Simulation summary

r2SCAN+rVV10 predicts that tetragonal-phase (P4mm) BaTiO3(001) with SrO-terminated SrRuO3(001) top and bottom contacts shorted together (17 cation layers, TiO2-terminated, -2.2% biaxial strain, cubic perovskite SrRuO3 strained to match the film, abrupt interfaces, single domain, layers numbered from the interface the polarization points away from) (remark: not checked against measurements) has a plane-resolved DOS at E = EF in cation plane no. 13 of 3.2e-05 per eV per cation, a plane-resolved DOS at E = EF in cation plane no. 14 of 4.3e-06 per eV per cation, a plane-resolved DOS at E = EF in cation plane no. 15 of 0.00067 per eV per cation, a plane-resolved DOS at E = EF in cation plane no. 16 of 0.00074 per eV per cation and a plane-resolved DOS at E = EF in cation plane no. 17 of 0.023 per eV per cation.